- Ba₂RhAgN (P4/mmm), Mn_Ag, substitution level 1/6: HSE12s density of states within about 0.4 eV of the Fermi level 0.381 states/eV per atom, spin polarisation near the Fermi level -2.38 %, net spin moment of the cell 5.189 μB, largest spin moment on one atom 5.151 μB
- Sr₂Au₃Al₆ (P31m), Ca_Sr, substitution level 1/6: HSE12s density of states within about 0.4 eV of the Fermi level 0.344 states/eV per atom
- Ba₂Zn₂GeSi (P-6m2): r²SCAN density of states within about 0.4 eV of the Fermi level 0.295 states/eV per atom
- BaPtBi₃ (P1), La_Ba, substitution level 1/6: GGA-PBEsol density of states within about 0.4 eV of the Fermi level 0.484 states/eV per atom
- Hf4CN3 (C2/m), neutral N vacancy (site 4 of 4), 48-atom cell: r²SCAN density of states within about 0.4 eV of the Fermi level 0.249 states/eV per atom
- PtCu5 (C2/m): BEEF-vdW density of states within about 0.4 eV of the Fermi level 0.338 states/eV per atom
- YPd₅Al (P4/mmm), Ni_Pd (12-fold site), substitution level 1/20: optPBE-vdW density of states within about 0.4 eV of the Fermi level 0.518 states/eV per atom
- Rh₃Cu (I4/mmm): r²SCAN density of states within about 0.4 eV of the Fermi level 1.145 states/eV per atom
- Cu2I3 (Cc): r²SCAN density of states within about 0.4 eV of the Fermi level 0.873 states/eV per atom
- MgMoFe₄ (F-43m), neutral V_Mg, cell size N_atoms = 24: GGA-PBEsol (remark: doubtful) density of states within about 0.4 eV of the Fermi level 0.956 states/eV per atom, spin polarisation near the Fermi level -5.13 %, net spin moment of the cell 22.23 μB, largest spin moment on one atom 1.813 μB
- Hf₃Ge₂ (P4/mbm), Cd_Hf (4-fold site), substitution level 1/18: GGA-PBEsol density of states within about 0.4 eV of the Fermi level 0.546 states/eV per atom
- Ti₈C₅ (R-3m), Br_C (site 2 of 3), substitution level 1/10: HSE06 density of states within about 0.4 eV of the Fermi level 0.325 states/eV per atom
- Mg6Pt5Au (P2/m), neutral Pt vacancy (next to 8 Mg and 4 Pt), 24-atom cell: r²SCAN density of states within about 0.4 eV of the Fermi level 0.265 states/eV per atom
- YRhP (I4₁md): optB88-vdW density of states within about 0.4 eV of the Fermi level 0.542 states/eV per atom
- ZrCo₃B₂ (R-3m), Nb_Zr (site 1 of 2), substitution level 1/6: r2SCAN+SOC density of states within about 0.4 eV of the Fermi level 0.527 states/eV per atom
- InBi₄Te₇ (P-3m1), neutral Te_Bi (site 1 of 2), cell size N_atoms = 36: LDA (remark: doubtful: the average over energy may be far from the value at the Fermi level itself, and can even change the other way) density of states within about 0.4 eV of the Fermi level 0.225 states/eV per atom
- Hf₃Co₄Si₄ (Immm), neutral Co_Si (6-fold site), cell size N_atoms = 33: GGA-PBEsol density of states within about 0.4 eV of the Fermi level 0.747 states/eV per atom
- Nb₂MoGa₂ (P4/mbm), neutral Oᵢ, cell size N_atoms = 30: HSE06 density of states within about 0.4 eV of the Fermi level 0.321 states/eV per atom
- Y₃ZrAs₄ (Cmmm), Bi_As (next to 4 Y and 2 Zr), substitution level 1/16: r²SCAN density of states within about 0.4 eV of the Fermi level 0.256 states/eV per atom
- Co6Hf2ZrSi6 (Fmmm), Ga substituting for Si (site 2 of 2), 1 in 18: r2SCAN+rVV10 density of states within about 0.4 eV of the Fermi level 0.479 states/eV per atom
- Y8Pt3PSe4 (R-3m), Pb substituting for Pt, 1 in 6: HSE06 density of states within about 0.4 eV of the Fermi level 0.481 states/eV per atom
- CSi₃ (Pmmn): GFN1-xTB (tight binding) density of states within about 0.4 eV of the Fermi level 0.108 states/eV per atom
- Y₂PtNiC (P4/mmm), neutral V_Pt, cell size N_atoms = 30: GGA-PBEsol density of states within about 0.4 eV of the Fermi level 0.525 states/eV per atom
- Ti₃S₅Te (P3m1): GFN1-xTB (tight binding) density of states within about 0.4 eV of the Fermi level 1.674 states/eV per atom